First-principles data

rutile GeO2 (P42/mnm), Cu on Ge's site, charge -2, spin 1/2, about C2h symmetry, nucleus: Ge with 6 O at 1.83 to 1.96 Å, 3.38 Å from the atom with the most spin, mean of 2 alike by DFT-HSE06 (remark: the sign means little, as η is near 1) -> e²qQ/h of ⁷³Ge -9.93 MHz, EFG asymmetry parameter η 0.95